DFT results

1. α-cristobalite SiO2(101) with 4.9 OCH3 per nm², reaction aniline → C6H6N(CH3)* + H* (in which the surface's O-C bond parts, with what it took from the surface in brackets), 1.63 nm² cell: HSE06-D3(BJ)//r2SCAN+rVV10 (remark: not checked against measurements; a product has no bond to the surface, and might desorb) adsorbed-product state energy with respect to the isolated reactants -1.08 eV
2. m-ZrO2, O interstitial paired with an O interstitial, charge +2, C1 symmetry, atom: the defect's O with the shorter distance to its nearest O, with 2 O and 2 Zr as neighbours: r²SCAN highest local vibrational mode (LVM) frequency with only this atom allowed to move 645 cm⁻¹, Einstein wavenumber along the intermediate principal axis (all other atoms fixed) 520 cm⁻¹, single-atom vibrational frequency in the softest direction with all other atoms frozen 347 cm⁻¹